Relaxed structures from a DFT study of Fe on Ga's site at the Ga core of the 30° Shockley partial in GaSb (F-43m)

They can include metastable forms and reference structures, such as a clean host or a free molecule. Learned potentials proposed many of the starting structures, and made any amorphous part.

The defect in the dipole's cell (FeGa287Sb288, net moment 3 μB), relaxed in r2SCAN:
576
Lattice="23.1983 -21.2788 1.0439 21.9976 21.2788 -0.9209 0 0 17.3492" pbc="T T T"
Sb 13.514 10.178 -0.377
Ga 16.036 11.068 -0.255
Ga 31.076 11.063 -0.317
Sb 18.607 6.638 -0.19
Sb 26.132 6.623 -0.151
Ga 21.118 7.512 -0.153
Ga 28.624 7.509 -0.206
Sb 21.086 10.167 -0.175
Sb 28.591 10.159 -0.222
Ga 23.593 11.046 -0.169
Sb 16.056 13.737 -0.242
Ga 18.581 14.607 -0.161
Ga 26.091 14.587 -0.169
Sb 23.711 3.083 -0.059
Ga 18.678 3.984 -0.114
Ga 26.202 3.969 -0.08
Sb 23.591 13.703 -0.14
Sb 26.118 17.243 -0.095
Sb 18.64 17.267 -0.089
Ga 21.164 18.16 -0.05
Sb 21.352 -0.45 0.088
Ga 23.845 0.431 0.077
Ga 16.471 0.45 0.069
Ga 21.501 -3.103 0.204
Sb 14.026 -0.481 0.154
Ga 14.04 -3.144 0.305
Ga 29.053 -3.115 0.3
Sb 31.684 -7.519 0.454
Ga 11.61 -6.826 0.495
Sb 11.63 -4.213 0.505
Sb 34.213 -3.91 0.477
Sb 9.079 -7.583 0.635
Ga 34.203 -6.586 0.565
Ga 6.608 -3.133 0.765
Ga 36.752 -3.034 0.906
Sb 6.651 -0.455 0.925
Ga 4.215 0.479 1.029
Sb 44.533 -0.448 1.131
Ga 42.033 0.449 1.161
Sb 36.878 -0.381 1.324
Sb 4.565 3.12 1.293
Ga 7.121 3.986 1.37
Sb 7.177 6.647 1.479
Ga 37.288 4.05 1.586
Sb 37.343 6.69 1.635
Ga 9.714 7.495 1.698
Sb 12.363 3.044 1.835
Sb 34.804 3.214 1.797
Ga 32.363 7.555 1.788
Sb 32.342 10.197 1.82
Ga 12.254 11.088 1.768
Sb 14.812 6.635 1.871
Sb 17.307 10.182 1.927
Sb 10.369 -0.674 2.002
Ga 14.87 3.976 1.957
Ga 29.946 3.982 2.026
Sb 22.377 6.624 2.027
Sb 29.886 6.637 1.952
Ga 17.33 7.522 1.959
Ga 24.879 7.503 2.019
Sb 24.842 10.157 1.998
Ga 27.34 11.039 1.955
Ga 19.824 11.058 1.986
Sb 19.833 13.718 2.012
Sb 27.33 13.689 1.982
Ga 22.345 14.6 2.035
Sb 19.948 3.091 2.082
Sb 27.464 3.085 2.094
Ga 22.45 3.97 2.098
Sb 22.394 17.258 2.111
Ga 24.902 18.153 2.097
Sb 32.482 -0.446 2.219
Ga 27.608 0.432 2.237
Sb 20.236 -18.17 2.342
Ga 22.746 -17.272 2.321
Sb 25.124 -0.458 2.255
Sb 17.623 -0.449 2.299
Ga 12.739 0.437 2.266
Ga 20.114 0.443 2.262
Sb 22.821 -14.616 2.414
Ga 25.333 -13.731 2.433
Ga 22.826 -6.644 2.447
Sb 22.768 -3.99 2.385
Ga 17.759 -3.103 2.401
Ga 25.27 -3.111 2.399
Ga 17.837 -13.712 2.476
Sb 17.847 -11.061 2.51
Sb 25.361 -11.073 2.472
Ga 20.345 -10.179 2.467
Ga 27.876 -10.194 2.525
Sb 20.325 -7.526 2.456
Sb 27.87 -7.536 2.506
Ga 15.315 -6.662 2.531
Sb 15.277 -4.007 2.482
Sb 30.347 -3.991 2.509
Ga 12.848 -10.222 2.649
Ga 30.385 -6.65 2.594
Ga 10.337 -3.264 2.611
Ga 32.855 -3.063 2.57
Sb 32.939 -11.105 2.696
Sb 12.835 -7.579 2.686
Ga 34.786 0.704 2.65
Sb 35.474 -7.513 2.761
Ga 7.826 -6.715 2.822
Sb 7.841 -4.072 2.88
Ga 38.004 -6.652 2.97
Sb 38.058 -3.991 3.041
Ga 8.109 0.451 2.987
Ga 40.604 -3.125 3.14
Sb 3.031 -0.456 3.19
Ga 0.551 0.456 3.234
Sb 40.87 -0.469 3.349
Ga 38.405 0.407 3.404
Sb 8.432 3.066 3.526
Sb 38.53 3.092 3.69
Ga 36.109 7.562 3.826
Ga 10.999 3.881 3.926
Sb 10.994 6.571 3.9
Ga 33.625 4.17 3.97
Sb 33.589 6.777 3.974
Ga 13.515 7.498 4.015
Sb 13.516 10.176 3.963
Ga 31.096 11.052 4.016
Sb 18.599 6.633 4.147
Ga 28.638 7.519 4.126
Sb 28.599 10.169 4.114
Ga 16.039 11.058 4.088
Sb 16.06 13.723 4.107
Sb 16.155 3.09 4.17
Sb 31.211 3.092 4.182
Ga 18.67 3.976 4.227
Sb 26.145 6.624 4.187
Ga 21.111 7.511 4.184
Sb 21.084 10.169 4.159
Ga 23.592 11.051 4.167
Sb 23.598 13.71 4.193
Ga 18.582 14.597 4.188
Ga 26.103 14.597 4.166
Sb 26.15 17.256 4.236
Sb 23.721 3.086 4.281
Ga 26.213 3.968 4.258
Sb 18.638 17.255 4.268
Ga 21.157 18.151 4.297
Sb 21.407 -0.448 4.426
Ga 16.304 0.446 4.437
Ga 23.896 0.436 4.423
Ga 31.287 0.415 4.412
Sb 23.987 -18.162 4.483
Ga 19.013 -17.269 4.536
Ga 26.512 -17.263 4.509
Ga 21.515 -3.101 4.546
Sb 13.8 -0.476 4.547
Sb 28.819 -0.457 4.454
Sb 19.078 -14.612 4.624
Sb 26.589 -14.607 4.605
Ga 21.578 -13.724 4.593
Sb 21.596 -11.066 4.632
Ga 24.102 -10.184 4.637
Sb 24.087 -7.528 4.625
Ga 19.077 -6.643 4.628
Sb 19.023 -3.99 4.569
Sb 26.546 -3.997 4.59
Ga 14.013 -3.125 4.645
Ga 29.052 -3.104 4.641
Ga 29.114 -13.728 4.679
Sb 29.153 -11.064 4.708
Ga 16.604 -10.18 4.691
Sb 16.584 -7.531 4.686
Ga 26.598 -6.652 4.659
Sb 14.118 -11.084 4.784
Ga 31.679 -10.183 4.836
Sb 31.696 -7.506 4.786
Ga 11.548 -6.651 4.841
Sb 34.243 -3.881 4.8
Ga 34.216 -6.568 4.888
Sb 11.524 -3.981 4.857
Sb 9.073 -7.577 4.973
Ga 6.663 -3.144 5.095
Ga 36.819 -3.084 5.217
Sb 6.904 -0.477 5.199
Ga 34.905 0.701 5.167
Ga 4.4 0.453 5.316
Sb 44.52 -0.459 5.515
Sb 37.204 -0.46 5.604
Ga 42.052 0.455 5.569
Sb 4.587 3.11 5.617
Ga 7.132 3.978 5.687
Sb 7.187 6.643 5.803
Ga 37.35 4.072 5.88
Sb 37.366 6.707 5.97
Ga 9.72 7.497 6.027
Sb 34.885 3.203 6.056
Ga 12.252 11.099 6.102
Sb 12.323 3.025 6.191
Sb 14.799 6.617 6.214
Ga 32.359 7.576 6.18
Sb 32.342 10.212 6.182
Ga 14.849 3.951 6.302
Ga 29.95 3.985 6.329
Sb 29.887 6.641 6.292
Ga 17.321 7.508 6.3
Sb 17.306 10.169 6.269
Sb 24.84 10.158 6.333
Ga 19.824 11.047 6.325
Ga 27.338 11.035 6.292
Sb 27.323 13.685 6.324
Sb 19.952 3.094 6.417
Sb 27.471 3.085 6.439
Ga 22.453 3.973 6.433
Sb 22.378 6.627 6.361
Ga 24.88 7.504 6.351
Sb 19.841 13.706 6.351
Ga 22.351 14.595 6.371
Sb 22.405 17.253 6.445
Ga 24.913 18.157 6.424
Sb 32.793 -0.363 6.504
Sb 17.654 -0.452 6.573
Sb 25.137 -0.453 6.629
Ga 20.136 0.445 6.564
Ga 27.629 0.434 6.63
Sb 20.248 -18.16 6.688
Ga 22.754 -17.261 6.667
Sb 22.777 -3.984 6.729
Ga 17.761 -3.105 6.726
Ga 25.281 -3.106 6.743
Sb 22.826 -14.606 6.754
Ga 17.858 -13.699 6.809
Ga 25.336 -13.715 6.773
Sb 25.369 -11.057 6.809
Ga 20.354 -10.171 6.808
Sb 20.33 -7.518 6.801
Sb 27.889 -7.515 6.842
Ga 22.832 -6.638 6.789
Sb 15.28 -4.009 6.802
Sb 30.386 -3.957 6.837
Ga 12.572 0.42 6.765
Sb 17.857 -11.05 6.851
Ga 27.886 -10.177 6.865
Ga 15.322 -6.662 6.857
Ga 30.409 -6.623 6.925
Ga 32.899 -3.008 6.89
Sb 32.941 -11.102 7.031
Ga 12.851 -10.22 6.952
Sb 12.839 -7.58 6.952
Sb 35.469 -7.498 7.099
Ga 10.306 -3.258 7.134
Ga 7.818 -6.726 7.165
Ga 38.005 -6.661 7.318
Sb 7.815 -4.086 7.252
Sb 38.058 -4.001 7.398
Ga 40.597 -3.118 7.491
Sb 3.102 -0.452 7.464
Ga 0.628 0.459 7.536
Ga 7.931 0.477 7.49
Sb 10.288 -0.666 7.745
Sb 40.819 -0.454 7.735
Ga 38.362 0.508 7.799
Sb 8.39 3.088 7.881
Sb 38.526 3.158 8.04
Sb 10.982 6.579 8.24
Ga 36.119 7.577 8.163
Ga 10.975 3.893 8.274
Ga 33.666 4.02 8.28
Sb 33.638 6.675 8.303
Sb 13.513 10.179 8.296
Ga 13.507 7.501 8.351
Ga 16.04 11.054 8.427
Ga 31.076 11.064 8.36
Sb 16.064 13.718 8.449
Sb 16.173 3.088 8.506
Sb 31.201 3.141 8.521
Sb 18.605 6.64 8.485
Sb 26.133 6.623 8.525
Ga 21.116 7.514 8.521
Ga 28.627 7.507 8.466
Sb 21.084 10.169 8.5
Sb 28.592 10.158 8.451
Ga 23.591 11.048 8.505
Sb 23.589 13.705 8.536
Ga 18.589 14.594 8.521
Ga 26.09 14.589 8.506
Sb 23.715 3.085 8.618
Ga 18.675 3.986 8.561
Ga 26.208 3.969 8.593
Sb 26.116 17.245 8.581
Sb 18.653 17.252 8.601
Ga 21.176 18.153 8.633
Ga 16.464 0.45 8.743
Ga 31.515 0.514 8.696
Sb 24.006 -18.159 8.817
Ga 26.528 -17.263 8.838
Sb 14.02 -0.482 8.828
Sb 21.365 -0.445 8.773
Sb 29.004 -0.437 8.781
Ga 23.864 0.433 8.773
Ga 19.031 -17.258 8.884
Sb 26.597 -14.606 8.935
Ga 21.586 -13.716 8.934
Sb 19.01 -3.983 8.907
Sb 26.575 -3.976 8.927
Ga 21.506 -3.098 8.882
Sb 19.086 -14.601 8.965
Ga 29.124 -13.735 9.011
Sb 21.607 -11.059 8.971
Sb 29.156 -11.067 9.043
Ga 16.597 -10.178 9.029
Ga 24.113 -10.174 8.976
Sb 16.57 -7.527 9.027
Sb 24.105 -7.516 8.962
Ga 19.066 -6.637 8.967
Ga 26.617 -6.635 8.995
Ga 14.038 -3.144 8.979
Ga 29.094 -3.094 8.979
Sb 14.099 -11.055 9.122
Sb 31.694 -7.504 9.124
Sb 34.222 -3.869 9.147
Ga 31.68 -10.183 9.172
Ga 11.609 -6.826 9.169
Ga 34.209 -6.561 9.232
Sb 11.627 -4.212 9.178
Sb 9.078 -7.582 9.31
Ga 6.605 -3.132 9.44
Ga 36.789 -3.093 9.562
Sb 6.644 -0.454 9.601
Ga 4.207 0.48 9.708
Sb 44.601 -0.459 9.831
Sb 37.113 -0.45 9.926
Ga 42.13 0.451 9.884
Sb 4.562 3.12 9.969
Ga 7.119 3.986 10.044
Sb 7.176 6.647 10.153
Ga 37.351 4.082 10.261
Sb 37.369 6.716 10.312
Ga 9.713 7.496 10.371
Ga 12.252 11.095 10.438
Sb 12.361 3.044 10.508
Sb 34.868 3.255 10.495
Sb 14.811 6.635 10.545
Ga 32.367 7.56 10.476
Sb 32.344 10.2 10.499
Ga 14.867 3.976 10.631
Sb 29.89 6.642 10.627
Ga 17.328 7.52 10.638
Sb 17.308 10.179 10.611
Ga 27.34 11.039 10.627
Sb 10.364 -0.673 10.672
Ga 29.946 3.988 10.706
Sb 22.375 6.627 10.7
Ga 24.877 7.506 10.692
Sb 24.841 10.159 10.671
Ga 19.825 11.055 10.665
Sb 19.835 13.714 10.696
Sb 27.33 13.69 10.655
Ga 22.347 14.597 10.715
Sb 19.946 3.093 10.754
Sb 27.471 3.086 10.768
Ga 22.448 3.973 10.77
Sb 22.397 17.254 10.797
Ga 24.904 18.152 10.778
Sb 25.188 -0.446 10.935
Ga 12.734 0.437 10.939
Ga 20.105 0.445 10.933
Ga 27.701 0.437 10.93
Sb 20.263 -18.163 11.029
Ga 22.766 -17.264 11.004
Sb 17.616 -0.448 10.972
Sb 32.687 -0.391 11.036
Sb 22.832 -14.607 11.092
Ga 25.343 -13.722 11.11
Sb 25.371 -11.062 11.147
Ga 20.357 -10.167 11.142
Sb 20.336 -7.515 11.131
Ga 22.838 -6.633 11.121
Sb 22.783 -3.979 11.058
Ga 17.757 -3.101 11.075
Ga 25.288 -3.1 11.073
Ga 17.862 -13.695 11.152
Sb 17.859 -11.047 11.185
Ga 27.887 -10.18 11.2
Sb 27.887 -7.518 11.181
Ga 15.315 -6.659 11.207
Sb 15.275 -4.005 11.156
Sb 30.387 -3.963 11.188
Ga 35.121 0.712 11.161
Ga 12.849 -10.217 11.326
Ga 30.405 -6.63 11.269
Ga 10.335 -3.262 11.284
Ga 32.914 -3.055 11.294
Sb 32.938 -11.103 11.37
Sb 12.835 -7.575 11.361
Sb 35.468 -7.503 11.435
Ga 7.825 -6.714 11.496
Sb 7.84 -4.071 11.555
Ga 38.002 -6.657 11.652
Sb 38.051 -3.995 11.734
Ga 8.106 0.452 11.661
Ga 40.604 -3.134 11.821
Sb 3.043 -0.459 11.883
Ga 0.568 0.455 11.944
Sb 40.912 -0.482 12.041
Ga 38.458 0.405 12.099
Sb 8.431 3.067 12.2
Sb 38.544 3.091 12.373
Ga 36.115 7.568 12.504
Ga 10.998 3.882 12.6
Sb 10.993 6.572 12.573
Sb 13.513 10.178 12.635
Ga 33.638 4.158 12.684
Sb 33.602 6.769 12.652
Ga 13.514 7.499 12.687
Ga 31.094 11.054 12.693
Sb 16.154 3.091 12.844
Sb 18.599 6.632 12.824
Ga 28.634 7.521 12.801
Sb 21.085 10.167 12.836
Sb 28.597 10.171 12.786
Ga 23.593 11.05 12.843
Ga 16.034 11.063 12.768
Sb 16.052 13.731 12.793
Ga 26.105 14.594 12.842
Sb 23.718 3.088 12.949
Sb 31.205 3.126 12.871
Ga 18.669 3.976 12.901
Ga 26.209 3.971 12.928
Sb 26.142 6.626 12.858
Ga 21.111 7.511 12.859
Sb 23.601 13.708 12.871
Ga 18.577 14.598 12.868
Sb 26.154 17.254 12.914
Sb 18.628 17.256 12.955
Ga 21.15 18.15 12.979
Sb 21.405 -0.449 13.086
Ga 16.298 0.446 13.11
Ga 23.892 0.437 13.073
Sb 23.993 -18.162 13.169
Ga 19.023 -17.266 13.218
Ga 26.515 -17.264 13.19
Sb 19.023 -3.989 13.241
Ga 21.515 -3.101 13.215
Sb 13.796 -0.476 13.22
Sb 28.936 -0.439 13.155
Ga 31.433 0.473 13.233
Sb 19.083 -14.61 13.303
Sb 26.589 -14.608 13.283
Ga 21.582 -13.72 13.271
Sb 21.6 -11.062 13.308
Ga 24.107 -10.178 13.312
Sb 24.095 -7.52 13.299
Ga 19.078 -6.642 13.301
Ga 26.608 -6.641 13.334
Sb 26.564 -3.982 13.263
Ga 14.011 -3.125 13.319
Ga 29.08 -3.098 13.324
Ga 29.114 -13.731 13.355
Sb 29.15 -11.067 13.383
Ga 16.605 -10.178 13.366
Sb 16.584 -7.53 13.36
Sb 14.119 -11.08 13.458
Ga 31.675 -10.19 13.511
Sb 31.686 -7.517 13.465
Ga 11.547 -6.65 13.516
Sb 11.523 -3.979 13.531
Sb 34.222 -3.912 13.52
Sb 9.073 -7.576 13.647
Ga 34.203 -6.589 13.573
Fe 34.455 0.61 13.576
Ga 6.667 -3.144 13.772
Ga 36.764 -3.031 13.867
Sb 6.913 -0.478 13.879
Ga 4.412 0.451 14.001
Sb 36.867 -0.352 14.076
Sb 44.499 -0.46 14.212
Ga 42.02 0.448 14.282
Sb 4.591 3.108 14.296
Ga 7.135 3.978 14.364
Ga 37.252 4.018 14.543
Sb 7.188 6.642 14.478
Sb 37.337 6.666 14.643
Sb 34.824 2.999 14.707
Ga 9.72 7.495 14.703
Ga 12.253 11.092 14.778
Sb 12.324 3.025 14.866
Sb 14.799 6.619 14.888
Ga 32.36 7.569 14.857
Sb 17.306 10.171 14.944
Sb 32.341 10.207 14.854
Ga 14.85 3.952 14.977
Ga 29.931 3.997 15.024
Sb 22.378 6.626 15.034
Sb 29.88 6.649 14.966
Ga 17.32 7.508 14.976
Ga 24.88 7.503 15.025
Sb 24.841 10.156 15.007
Ga 19.824 11.048 15.001
Ga 27.339 11.034 14.967
Sb 19.84 13.707 15.028
Sb 27.325 13.684 14.999
Ga 22.351 14.595 15.047
Sb 19.952 3.093 15.089
Sb 27.455 3.087 15.107
Ga 22.452 3.972 15.105
Sb 22.406 17.252 15.122
Ga 24.914 18.155 15.1
Sb 17.651 -0.453 15.242
Ga 20.133 0.444 15.228
Ga 22.748 -17.266 15.349
Sb 25.113 -0.459 15.273
Ga 27.594 0.433 15.263
Sb 20.239 -18.166 15.374
Sb 22.82 -14.611 15.433
Sb 22.77 -3.991 15.399
Ga 17.76 -3.106 15.398
Ga 25.273 -3.111 15.409
Sb 32.879 -0.383 15.397
Ga 12.575 0.421 15.441
Ga 17.83 -13.723 15.484
Ga 25.33 -13.722 15.45
Sb 17.844 -11.069 15.525
Sb 25.361 -11.065 15.485
Ga 20.342 -10.183 15.482
Ga 27.878 -10.189 15.54
Sb 20.323 -7.528 15.474
Sb 27.876 -7.53 15.519
Ga 15.321 -6.663 15.531
Ga 22.825 -6.646 15.461
Sb 15.279 -4.01 15.476
Sb 30.365 -3.987 15.525
Ga 12.848 -10.222 15.628
Sb 12.838 -7.582 15.626
Ga 30.393 -6.646 15.607
Ga 32.861 -3.026 15.609
Sb 32.94 -11.104 15.706
Sb 35.463 -7.509 15.777
Ga 7.82 -6.726 15.841
Ga 10.308 -3.258 15.811
Sb 7.819 -4.086 15.928
Ga 37.981 -6.616 15.985
Sb 38.013 -3.94 16.066
Sb 3.1 -0.454 16.143
Ga 40.559 -3.097 16.159
Ga 0.623 0.454 16.217
Ga 7.941 0.478 16.167
Sb 10.294 -0.666 16.425
Sb 40.62 -0.425 16.374
Ga 38.069 0.499 16.422
Sb 8.394 3.09 16.557
Sb 38.459 3.137 16.708
Ga 36.095 7.557 16.833
Ga 10.978 3.894 16.95
Ga 33.652 3.972 16.896
Sb 10.984 6.58 16.915
Sb 33.621 6.638 16.972
Ga 13.509 7.5 17.026
Sb 16.175 3.087 17.18
Sb 31.174 3.115 17.19
Ga 31.325 0.465 17.341
Sb 28.861 -0.466 17.434
Sb 24.005 -18.164 17.494
Ga 26.526 -17.266 17.514
Ga 18.98 -17.278 17.552
Sb 19.06 -14.619 17.639
Sb 26.594 -14.611 17.61
Ga 21.564 -13.73 17.608
Sb 21.592 -11.073 17.645
Sb 24.087 -7.532 17.637
Ga 19.061 -6.643 17.64
Sb 19.006 -3.988 17.58
Sb 26.544 -3.998 17.601
Ga 29.121 -13.741 17.686
Sb 29.151 -11.076 17.718
Ga 16.588 -10.188 17.702
Ga 24.099 -10.188 17.651
Sb 16.566 -7.535 17.7
Ga 26.597 -6.654 17.67
Sb 14.092 -11.07 17.795
Ga 31.675 -10.193 17.849
